Computed values

tetragonal MgAl<sub>2</sub>Te<sub>4</sub> (I-42m)
functional: r2SCAN+rVV10
Al–Te nearest-neighbor distance: 2.64 angstrom
Mg–Te nearest-neighbor distance: 2.78 angstrom

orthorhombic AgPtScO<sub>4</sub> (Imma)
functional: r2SCAN
Pt–O nearest-neighbor distance: 2.05 angstrom
Sc–O nearest-neighbor distance: 2.11 angstrom
Ag–O nearest-neighbor distance: 2.24 angstrom